{"compound": "HfNb₃V₂N₆", "space_group": "P3m1, No. 156", "system": "Pb-for-Hf substitution, site fraction 1/4", "method": "r2SCAN+SOC", "remark": "doubtful: it includes the strain energy of another functional's geometry", "substitution energy E_sub [eV]": 7.03}
{"compound": "La₇Rh₃", "space_group": "P6₃mc, No. 186", "system": "Co-for-Rh substitution, site fraction 1/12", "method": "r2SCAN", "substitution energy E_sub [eV]": 1.87}
{"compound": "VSiTe", "space_group": "P4/nmm", "system": "sheet, 3 layers", "method": "r2SCAN+D3(BJ)", "density of states N(E) averaged over approximately EF ± 0.2 eV [states/eV per atom]": 0.563}
{"compound": "CaYNi2As2", "space_group": "P-3m1", "method": "PBEsol", "density of states N(E) averaged over approximately EF ± 0.4 eV [states/eV per atom]": 0.557}
{"compound": "ordered In₀.₁₂₅Al₀.₈₇₅N", "space_group": "Pm, No. 6", "system": "O-for-N substitution (site 2 of 8), site fraction 1/16", "method": "LDA", "remark": "doubtful: it includes the strain energy of another functional's geometry", "substitution energy E_sub [eV]": -0.11}
{"compound": "CaNb₂Ir₂", "space_group": "I4/mmm, No. 139", "system": "Mn-for-Ir substitution, site fraction 1/10", "method": "r2SCAN", "density of states N(E) averaged over approximately EF ± 0.4 eV [states/eV per atom]": 0.483}
{"compound": "Na₂PSe₃", "space_group": "Cmce, No. 64", "method": "r2SCAN", "formation enthalpy [eV/atom]": -0.86}
{"compound": "CsRbCd₂P₂", "space_group": "P3̄m1, No. 164", "system": "neutral missing Rb atom, 24-site supercell, all Δμ = 0 relative to the elemental phases", "method": "mBEEF", "remark": "doubtful: it includes the strain energy of another functional's geometry", "defect formation enthalpy ΔHf [eV]": 1.96}
{"compound": "fcc Pt (311)", "system": "4.7 Å slab", "method": "HSE12s", "vacuum work function [eV]": 5.99, "expt.": "Pt (fcc (A1), Fm-3m): work function = 5.3 eV (thermionic)"}
{"compound": "Cs2CdGeTe4", "space_group": "I-42m", "system": "(100) surface, 4.5 Å film", "method": "PET-MAD-S 1.6 (machine-learned potential)", "specific surface energy [J/m2]": 0.21}
{"compound": "BiInTe₃", "space_group": "P1̄, No. 2", "system": "neutral missing Bi atom, 30-atom host supercell", "method": "MS1", "calculated largest energy gap near the Fermi level [eV]": 0.666, "calculated E_LUMO − E_HOMO [eV]": 0.000}
{"compound": "Sc₅AuAl₄ (110)", "space_group": "P4/mmm, No. 123", "system": "9.5 Å slab", "method": "PET-OMAD-S (machine-learned potential)", "specific surface energy [J/m2]": 1.38}
{"compound": "Pt₃Ag₂", "space_group": "R3̄m, No. 166", "system": "neutral missing Pt atom (next to 6 Ag and 6 Pt), 35-atom host supercell", "method": "r2SCAN+D3(BJ)+SOC", "density of states N(E) averaged over approximately EF ± 0.4 eV [states/eV per atom]": 0.745}
{"compound": "Hf2CoAu", "space_group": "P21/m", "system": "(010) surface, 8.3 Å film", "method": "LDA", "density of states N(E) averaged over approximately EF ± 0.2 eV [states/eV per atom]": 0.780}
{"compound": "W₅Ag₃ (100)", "space_group": "Immm, No. 71", "system": "8.3 Å slab", "method": "rev-vdW-DF2", "remark": "doubtful: it includes the strain energy of another functional's geometry", "specific surface energy [J/m2]": 2.70}
{"compound": "ZrAu₃ (100)", "space_group": "Pmmn, No. 59", "system": "12.0 Å slab", "method": "HISS+SOC", "remark": "doubtful: it includes the strain energy of another functional's geometry", "specific surface energy [J/m2]": 1.53}
{"compound": "WB", "space_group": "C2/c, No. 15", "system": "In-for-W substitution, site fraction 1/14", "method": "GAM", "remark": "doubtful: it includes the strain energy of another functional's geometry", "substitution energy E_sub [eV]": 4.75}
{"compound": "eta-UO₃ (100)", "system": "13.0 Å slab", "method": "r2SCAN", "specific surface energy [J/m2]": 0.75}
{"compound": "ordered CaSe₀.₈Te₀.₂", "space_group": "I4/m, No. 87", "method": "PET-MAD-S 1.6 (machine-learned potential)", "incompressibility [GPa]": 48}
{"compound": "PtCu₃", "space_group": "I4/mmm, No. 139", "system": "Li-for-Cu substitution (site 2 of 2), site fraction 1/24", "method": "r2SCAN", "substitution energy E_sub [eV]": -0.52}
{"compound": "WAl₅", "space_group": "P6₃22, No. 182", "system": "Na-for-W substitution, site fraction 1/8", "method": "r2SCAN", "substitution energy E_sub [eV]": 3.30}
{"compound": "Ta₂Ir₂Au", "space_group": "P4/mbm, No. 127", "system": "Ti-for-Ta substitution, Ti doping level: 25%", "method": "HSE06", "density of states N(E) averaged over approximately EF ± 0.4 eV [states/eV per atom]": 0.417}
{"compound": "TiV6Mn2", "space_group": "C2/m", "system": "(100) surface, 4.4 Å film", "method": "PBEsol", "remark": "doubtful", "density of states N(E) averaged over approximately EF ± 0.2 eV [states/eV per atom]": 1.150, "spin polarization near the Fermi level [%]": 6.22, "largest atomic spin magnetic moment [μ_B]": 2.849}
{"compound": "ordered Cs₁.₅Na₁.₅As", "space_group": "R3̄m, No. 166", "method": "r2SCAN", "formation enthalpy [eV/atom]": -0.46}
{"compound": "MgHfZrPd", "space_group": "P4mm", "system": "(110) surface, 13.8 Å film", "method": "r2SCAN+SOC", "remark": "doubtful: it includes the strain energy of another functional's geometry", "specific surface energy [J/m2]": 1.67}
{"compound": "Ga₃NPSb (112̄0)", "space_group": "P3m1, No. 156", "system": "7.5 Å slab", "method": "v2-sregTM", "IP [eV]": 4.90}
{"compound": "CsRbTeSe", "space_group": "P3m1, No. 156", "system": "Sb-for-Te substitution, site fraction 1/9", "method": "r2SCAN", "M_tot per cell [μ_B]": 1, "largest atomic spin magnetic moment [μ_B]": 0.284}
{"compound": "Nb2CrFe3", "space_group": "P63/mmc", "system": "(10-10) surface, 12.5 Å film", "method": "r2SCAN", "remark": "doubtful", "vacuum work function [eV]": 4.22}
{"compound": "Mg5Rh6Cu", "space_group": "Immm", "system": "(001) surface, 19.4 Å film", "method": "HSE06", "calculated bandgap energy [eV]": 0.00}
{"compound": "Ti₂Ta₂AlC₃", "space_group": "P3m1, No. 156", "system": "N-for-C substitution (site 2 of 6), N doping level: 4.17%", "method": "PBEsol", "density of states N(E) averaged over approximately EF ± 0.4 eV [states/eV per atom]": 0.279}
{"compound": "ordered GeSe₀.₅Te₀.₅", "space_group": "R3m, No. 160", "system": "ultrathin sheet, 3L", "method": "rev-vdW-DF2", "remark": "doubtful", "vacuum work function [eV]": 3.80}
{"compound": "V₅RuFe₄", "space_group": "P4/mmm, No. 123", "method": "MACE-MPA-0 (machine-learned potential)", "G_Hill [GPa]": 42.88, "Hill-averaged Young's modulus [GPa]": 119.2, "elastic stiffness constant C11 [GPa]": 203.6, "elastic stiffness constant C12 [GPa]": 179.8, "elastic stiffness constant C13 [GPa]": 160.7, "elastic stiffness constant C33 [GPa]": 213.2}